| formula | system | method | net spin on all the Ga atoms [electrons] | net spin on all the Mg atoms [electrons] | net spin on all the O atoms [electrons] | net spin on all the Sn atoms [electrons] |
|---|---|---|---|---|---|---|
| beta-Ga2O3 | Mg_Ga-Sn_Ga complex, q = +1, S = 1/2, 6-fold and 6-fold coordinated Ga sites with mean O–Ga distances of 2.00 and 2.00 Å, approximate C1 symmetry | r2SCAN on HSE06 geometries | -0.02 | 0.00 | 1.02 | 0.00 |